First-principles data

Compound  Symmetry  Functional  DOS effective mass m<sub>d</sub>* of the conduction band [m0]  Conduction band effective density of states N<sub>c</sub> at 300 K [cm⁻³]  ΔE to next CB (same spin) [eV]  Effective mass (holes) [m0]  Hole DOS mass m<sub>dh</sub> [m0]  Effective density of states in the valence band at 300 K [cm⁻³]
orthorhombic ScFe<sub>2</sub>Si<sub>2</sub>  Pbcm, orthorhombic  DFT-r2SCAN  6.2  3.8e+20  0.00  0.70  1.4  4.2e+19